{"compound": "P2S3 (diphosphorus trisulfide)", "space_group": "P21/c", "method": "r²SCAN+D3(BJ)", "energy of formation [eV per atom]": -0.25, "experiment": "P2S3 (phase not stated): formation enthalpy -19.2 kcal/mol (relative to white phosphorus)"}